DFT results

Calculations on Ca3HgF8 (#221) with PBEsol yield a bulk modulus of 91 GPa.

With PBEsol, we obtain for Ir3PtRh4 (#166) a calculated band gap of 0.00 eV.

Calculations on Mo2GaC (#160) with PBEsol+DMFT yield a calculated band gap of 0.00 eV. Measurements on Mo2GaC (MAX phase) find a band gap of 0 eV (a metal, no gap).

Calculations on Tl3TaTe4 (#217) with r²SCAN yield a mean electron mass of 0.58 m_e.